Formula, Space group, System, Theory, Volume [Å³/atom]
ordered Hg0.25Mg0.75Se0.75Te0.25, P3m1, under biaxial strain of -2.4% in the (11-20) plane, B3LYP+SOC, 28.8